Within r²SCAN, the (100) facet of CsPaO$_{3}$ in No. 221 is found to have an ionization potential (IP) of 4.15 eV.
CaCuGe$_{2}$ in No. 63 was studied in r²SCAN, where its magnetization M equals 0.00 Bohr magnetons per atom.